Calculated properties

1. gaseous NI2, name: nitrogen diiodide: ωB97X-D3(BJ) N–I distance (center to ligand) 2.008 Å, bond angle ∠(I–N–I) 113 deg
2. wurtzite AlN with Gd on 8.33% of the cation sites, (0001) film at +3% biaxial strain, one quasi-random Al44Gd4N48 cell, single domain: DFT (PBEsol) (remark: the same calculation in r2SCAN+rVV10 missed its lab check) piezoelectric modulus d33,f of a laterally clamped film along the surface normal 10.25 pm/V
3. δ-Ni2Si(100) slab in which one Si atom 3.1 Å below the Ni-terminated surface is replaced by Mo, axes b < a < c: RPBE on rescaled rev-vdW-DF2 geometries (remark: the same calculation in rev-vdW-DF2 missed its lab check on pure metals; the clean slab may be magnetic) formation energy of substitutional Mo on the Si site (referenced to the elemental solids) 2.73 eV
4. single gas-phase pair of neutral Os and Bi atoms, lowest electronic state found, relative to the separate atoms: scalar-relativistic r²SCAN (remark: not checked against measurements; lacks spin-orbit coupling, which matters here) pair potential V(r) at r = 1.2 Å 157.4 eV, pair potential V(r) at r = 1.3 Å 102.9 eV, pair potential V(r) at r = 1.4 Å 67.06 eV, pair potential V(r) at r = 1.5 Å 43.22 eV, pair potential V(r) at r = 1.6 Å 27.63 eV, pair potential V(r) at r = 1.8 Å 9.148 eV